We ran LDA on Ni4In (space group Imma, #74) and found that its density of states within about 0.2 eV of the Fermi level is 1.237 states/eV per atom, its spin polarisation near the Fermi level is -26.41 % and its largest spin moment on one atom is 0.230 μB.

When SnTiSSe3 (space group Pm, #6) is calculated with optB86b-vdW, the density of states within about 0.2 eV of the Fermi level is 0.270 states/eV per atom.